{"compound": "amorphous form of InGaZnO4", "system": "O atom (neighbours Ga at 1.85 Å (which has 4 O), Ga at 1.90 Å (4 O), In at 2.20 Å (4 O); 2.97 Å from the defect) at an O vacancy (charge +1; the missing O was bonded to 1 In and 3 Zn; nearest metals Zn at 1.9 Å, Zn at 2.0 Å, In at 2.2 Å, Zn at 2.4 Å and Ga at 3.4 Å)", "method": "LAK on r²SCAN geometries", "remark": "not checked against measurements; a learned potential made the glass; it may ionize in a larger cell; this form is never the stable one in HSE06", "isotropic ¹⁷O hyperfine constant a_iso [MHz]": -110, "principal ¹⁷O hyperfine coupling constant of smallest magnitude [MHz]": -100, "intermediate-magnitude principal value of the ¹⁷O hyperfine tensor [MHz]": -100, "¹⁷O hyperfine coupling Azz (largest-magnitude principal value) [MHz]": -130}